First-principles data

| Formula | Space group | Functional | Remark | Enthalpy of formation [eV/atom] |
|---|---|---|---|---|
| Sc2IrAg | Fm-3m | LAK | - | -0.69 |
| SrCaCl2Br2 | P-1 | LDA | doubtful: it includes the strain energy of another functional's geometry | -2.53 |
| Sr6PtAg | Amm2 | LDA | - | -0.36 |
| Sc4Ag4AlIn3 | Imm2 | PET-OMat-S (machine-learned potential) | - | -0.35 |
| Ga3AlPAs3 | Amm2 | SCAN+rVV10 | doubtful: it includes the strain energy of another functional's geometry | -0.43 |
| Ta3Ru | Pm-3n | PBEsol | - | -0.25 |
| Rh2Cu3Al3 | P-62m | SCAN+rVV10 | doubtful: it includes the strain energy of another functional's geometry | -0.59 |
| In3Al3NP5 | P3m1 | N12 | - | -0.21 |
| PdIrGeSi | Cmmm | HSE06 | - | -0.36 |
| In2GeS | R-3m | HSE06 | - | -0.10 |
| Heusler TiCu2Al | - | r²SCAN | - | -0.34 |
| TaRu2 | I4/mmm | HSE06 | doubtful: it includes the strain energy of another functional's geometry | -0.11 |
| VTaCSe2 | P3m1 | RPA@r²SCAN | - | -0.79 |
| VSiC2 | Pmn21 | LAK | doubtful: it includes the strain energy of another functional's geometry | 0.04 |
| wurtz-stannite copper zinc silicon sulfide | - | PET-OMAD-S (machine-learned potential) | - | -0.60 |
| Hf2WNi | P4/mmm | MS0 | - | -0.17 |
| TaNbAsP3 | Cm | MACE-MPA-0 (machine-learned potential) | - | -0.63 |
| ordered Ga0.2In0.8N | I-4m2 | PET-MAD-S 1.6 (machine-learned potential) | - | -0.19 |
| Y2ZrScSn4 | Cm | vdW-DF-cx | - | -0.71 |
| Al4NP3 | P-4m2 | SG4 | - | -0.55 |
| YCd2AsO6 | R3 | SevenNet-l3i5+D3(BJ) (machine-learned potential) | - | -1.81 |
| Pt2CuAl | P4/mmm | WC | doubtful: it includes the strain energy of another functional's geometry | -0.71 |
| WRu3 | I4/mmm | MACE-MPA-0 (machine-learned potential) | - | 0.02 |
| magnesium orthogermanate (Mg2GeO4) | P-3m1 | r²SCAN+D3(BJ) | - | -2.54 |